a-Si3N4 with F and NH after structural rearrangement, one impact of a neutral 25 eV Ne atom, incident along the surface normal, on a trajectory passing 1.77 Å from the H atom 0.7 Å above the top and 1.30 Å from the N atom at the top, substrate at 0 K, at the moment of maximum force on the projectile by r2SCAN+rVV10 on r2SCAN geometries (remark: not checked against measurements; one trajectory, not a mean; a learned potential made the glass) → relative potential energy (reference: substrate at rest, projectile far from the surface) 12.78 eV
OCH3-functionalized α-cristobalite SiO2(101) at 4.9 nm⁻², one impact of a neutral 25 eV Ar atom, incident along the normal, aimed at a point 0.1 Å from the highest Si atom, on a line that passes 1.24 Å from H 1.9 Å above the top and 1.33 Å from C 0.8 Å above the top, slab at 0 K, at the moment of the greatest force on the projectile by RPBE on r2SCAN geometries (remark: not checked against measurements; one trajectory, not a mean) → relative potential energy (reference: substrate at rest, projectile far from the surface) 7.43 eV